Calculated properties

crystal  space group  case  functional  remark  result
LiAsF6  R-3, No. 148  lithium self-interstitial, at the allowed chemical potentials that minimize its formation energy  r2SCAN with HSE06 band edges  further charges may be stable  defect formation energy ΔHD,q (q = +1, EF = EV) -4.46 eV; defect formation energy ΔHD,q (q = 0, EF = EV) 1.96 eV
LiRuO2 (301)  Pnnm, No. 58  top layer a half layer of LiRuO2, then LiRuO2  r2SCAN meta-GGA  -  workfunction 3.97 eV